First-principles data

We ran r²SCAN on PaCs2O4 [I4/mmm, no. 139] and found that its ħω_p is 1.10 eV, its RMS Fermi velocity is 2.08 ×10⁵ m/s, its ρλ is 91.0 ×10⁻¹⁶ Ω m², its minimum plasma frequency is 0.06 eV, its largest principal plasma frequency is 1.35 eV and its electrical resistivity times electron mean free path (ρ·λ) for transport along the best axis is 60.7 ×10⁻¹⁶ Ω m². When Cu3NiY2Ge4 [P-4m2, no. 115] is calculated with r²SCAN, the ħω_p is 4.94 eV, the RMS Fermi velocity is 6.42 ×10⁵ m/s, the ρλ is 13.6 ×10⁻¹⁶ Ω m², the minimum plasma frequency is 4.27 eV, the largest principal plasma frequency is 5.25 eV and the electrical resistivity times electron mean free path (ρ·λ) for transport along the best axis is 12.0 ×10⁻¹⁶ Ω m². We ran r²SCAN on LuRuB2 [Pnma] and found that its ħω_p is 2.09 eV, its RMS Fermi velocity is 1.82 ×10⁵ m/s, its ρλ is 22.4 ×10⁻¹⁶ Ω m², its minimum plasma frequency is 1.97 eV, its largest principal plasma frequency is 2.19 eV and its electrical resistivity times electron mean free path (ρ·λ) for transport along the best axis is 20.5 ×10⁻¹⁶ Ω m². When Al2Cu2PdIrZr2 [P-4m2, no. 115] is calculated with r²SCAN, the ħω_p is 3.55 eV, the RMS Fermi velocity is 3.92 ×10⁵ m/s, the ρλ is 15.6 ×10⁻¹⁶ Ω m², the minimum plasma frequency is 3.52 eV, the largest principal plasma frequency is 3.61 eV and the electrical resistivity times electron mean free path (ρ·λ) for transport along the best axis is 15.4 ×10⁻¹⁶ Ω m². When CaAg6Ga2 [P4/mmm] is calculated with r²SCAN, the ħω_p is 5.93 eV, the RMS Fermi velocity is 8.80 ×10⁵ m/s, the ρλ is 12.7 ×10⁻¹⁶ Ω m², the minimum plasma frequency is 5.11 eV, the largest principal plasma frequency is 6.30 eV and the electrical resistivity times electron mean free path (ρ·λ) for transport along the best axis is 11.2 ×10⁻¹⁶ Ω m². When Fe5Ge2 [C2/m, no. 12] is calculated with r²SCAN, the ħω_p is 5.08 eV, the RMS Fermi velocity is 4.80 ×10⁵ m/s, the ρλ is 11.5 ×10⁻¹⁶ Ω m², the minimum plasma frequency is 4.71 eV, the largest principal plasma frequency is 5.40 eV and the electrical resistivity times electron mean free path (ρ·λ) for transport along the best axis is 9.83 ×10⁻¹⁶ Ω m². We ran r2SCAN+rVV10 on NpTl2RbCl8 [P2/m, no. 10] and found that its ħω_p is 0.69 eV, its RMS Fermi velocity is 2.04 ×10⁵ m/s, its ρλ is 230 ×10⁻¹⁶ Ω m², its minimum plasma frequency is 0.28 eV, its largest principal plasma frequency is 1.02 eV and its electrical resistivity times electron mean free path (ρ·λ) for transport along the best axis is 115 ×10⁻¹⁶ Ω m². When LaFeGa6 [P4/mmm] is calculated with r²SCAN, the ħω_p is 4.08 eV, the RMS Fermi velocity is 6.26 ×10⁵ m/s, the ρλ is 19.2 ×10⁻¹⁶ Ω m², the minimum plasma frequency is 3.51 eV, the largest principal plasma frequency is 4.34 eV and the electrical resistivity times electron mean free path (ρ·λ) for transport along the best axis is 17.0 ×10⁻¹⁶ Ω m². When IrRu2 [Pnma, no. 62] is calculated with r²SCAN, the ħω_p is 7.35 eV, the RMS Fermi velocity is 6.02 ×10⁵ m/s, the ρλ is 5.88 ×10⁻¹⁶ Ω m², the minimum plasma frequency is 6.78 eV, the largest principal plasma frequency is 8.27 eV and the electrical resistivity times electron mean free path (ρ·λ) for transport along the best axis is 4.48 ×10⁻¹⁶ Ω m². When Rh9CrSc2 [P4/mmm, no. 123] is calculated with r²SCAN, the ħω_p is 4.15 eV, the RMS Fermi velocity is 3.31 ×10⁵ m/s, the ρλ is 10.8 ×10⁻¹⁶ Ω m², the minimum plasma frequency is 3.31 eV, the largest principal plasma frequency is 4.51 eV and the electrical resistivity times electron mean free path (ρ·λ) for transport along the best axis is 9.12 ×10⁻¹⁶ Ω m². We ran r²SCAN on Zr6ZnIn [Pm-3] and found that its ħω_p is 2.78 eV, its RMS Fermi velocity is 4.07 ×10⁵ m/s and its ρλ is 28.7 ×10⁻¹⁶ Ω m². When Fe2NbSc [P4/mmm, no. 123] is calculated with r²SCAN, the ħω_p is 3.61 eV, the RMS Fermi velocity is 4.89 ×10⁵ m/s, the ρλ is 19.1 ×10⁻¹⁶ Ω m², the minimum plasma frequency is 2.68 eV, the largest principal plasma frequency is 4.00 eV and the electrical resistivity times electron mean free path (ρ·λ) for transport along the best axis is 15.8 ×10⁻¹⁶ Ω m².